Formula & Space group & Method & Remark & Highest phonon wavenumber at q = 0 (without LO–TO splitting) [cm-1] \\
\hline
AlBPSb & #6 & MACE-MPA-0 (machine-learned potential) & without LO-TO splitting & 503 \\